[PET-MAD corrected by r²SCAN+rVV10, by classical dynamics] cubic magnesium fluorozirconate, element: Mg, temperature: 800, vacancies: 2 (remark: an upper limit): log10 of the Mg tracer diffusion coefficient (or its upper bound) at 800 K with 2% Mg vacancies, from MD with a DFT-corrected potential = -7.79 cm²/s, log₁₀ of the MD-simulated 800 K Mg ionic conductivity σ (Mg vacancy fraction 2%, DFT-corrected machine-learning potential, may be an upper limit) = -2.92 S/cm